| Crystal | Space group | Case | Functional | Remark | Result |
|---|---|---|---|---|---|
| tetragonal ScNi5Al4 (110) | #123 | 4.1 Å thin film | PBEsol | doubtful | electronic DOS in a window of about ±0.2 eV centered on the Fermi energy 0.565 states/eV per atom |
| rhombohedral AgCrTe2 (11-20) | #166 | 3.9 Å thin film | LDA | - | magnetic moment per atom 0.8 μB per atom |